First-principles data

Task: estimate the r²SCAN+rVV10 result for vanadium on W's site beside a vacancy of S in free-standing monolayer 2H-WS2 (remark: a lower bound, as the guest's own compounds aren't counted; not checked against measurements).
Answer: formation energy when neutral (W-rich, with V from bcc V) 1.65 eV and formation energy when neutral (S-rich, with V from bcc V) 0.38 eV

Task: estimate the rev-vdW-DF2 result for Fe substitutional at the S site of freestanding single-layer 2H-MoS2 (remark: a lower bound, as the guest's own compounds aren't counted; not checked against measurements).
Answer: formation energy when neutral (Mo-rich, with Fe from bcc Fe) 2.93 eV and formation energy when neutral (S-rich, with Fe from bcc Fe) 4.27 eV

Task: estimate the HSE06 hybrid DFT result for the C_Se defect in freestanding single-layer 2H-WSe2 at −2% biaxial strain (remark: a lower bound, as the guest's own compounds aren't counted; not checked against measurements).
Answer: formation energy when neutral (W-rich, with C from graphite) 2.28 eV and formation energy when neutral (Se-rich, with C from graphite) 3.23 eV

Task: estimate the rev-vdW-DF2 result for Rh substitutional at the Mo site of freestanding single-layer 2H-MoTe2 (remark: not checked against measurements).
Answer: formation energy when neutral (from fcc Rh and bcc Mo) 1.25 eV

Task: estimate the r²SCAN+rVV10 result for Ge replacing B next to a vacant N site in a free-standing h-BN monolayer (remark: not checked against measurements).
Answer: formation energy when neutral (from diamond-structure Ge, α-B and N2 gas) 8.42 eV

Q: What does r²SCAN+rVV10 give for Cr substitutional at the Mo site of freestanding single-layer 2H-MoSe2 (remark: a lower bound, as the guest's own compounds aren't counted; not checked against measurements)?
A: The formation energy when neutral (Mo-rich, with Cr from bcc Cr) is 1.00 eV and the formation energy when neutral (Se-rich, with Cr from bcc Cr) is -1.05 eV.